First-principles data

[PBE] Fe5GeSi2 (Pbam): E_f = -0.20 eV atom⁻¹
[LDA] Ba2ZrSnO6 (P4/mmm): E_f = -3.17 eV atom⁻¹
[PET-OMat-S (machine-learned potential)] TiSeN2S (I-4m2): E_f = 0.01 eV atom⁻¹
[PBE] tantalum monocarbide (TaC) (P63mc), started as P63mc (form 1) (remark: doubtful: it includes the strain energy of another functional's geometry): E_f = -0.10 eV atom⁻¹ [measured: TaC (Fm-3m): formation enthalpy -143.6 kJ/mol (298 K)]
[PBE] NaLaRu2O6 (Fm-3m): E_f = -1.64 eV atom⁻¹
[PBE] HfPtTe4 (P2/m) (remark: doubtful: it includes the strain energy of another functional's geometry): E_f = -0.45 eV atom⁻¹
[PBE] Tb3Co4Ge4 (Fmm2): E_f = -0.58 eV atom⁻¹
[PET-OMAD-S (machine-learned potential)] cadmium tin phosphide (CdSnP2) (R3m): E_f = -0.02 eV atom⁻¹ [measured: CdSnP2 (I-42d): formation enthalpy -89.8 kJ/mol]
[SevenNet-l3i5 (machine-learned potential)] PbSn4S5 (I4/mmm): E_f = -0.43 eV atom⁻¹
[WC] Ba3HfSn2O9 (P4/mmm) (remark: doubtful: it includes the strain energy of another functional's geometry): E_f = -2.68 eV atom⁻¹
[PBE] LaIrSi3 (I4mm): E_f = -0.80 eV atom⁻¹
[PBEsol] AgAsSe2 (R-3m): E_f = -0.09 eV atom⁻¹ [measured: AgAsSe2 (phase not stated): formation enthalpy -54.4 kJ/mol (298 K, EMF)]
[PBE+D3(BJ)] RbBiO2 (R-3m): E_f = -1.32 eV atom⁻¹
[PBE] MoTaN2 (Pnnm): E_f = -0.70 eV atom⁻¹
[rev-vdW-DF2] WMo3STe7 (P3m1): E_f = -0.27 eV atom⁻¹
[PBE] TaVN2 (P-6): E_f = -1.07 eV atom⁻¹